First-principles data

PET-MAD-S 1.6+D3(BJ) (machine-learned potential) predicts that In4PAs2Sb in No. 8 has a bulk modulus of 56 GPa.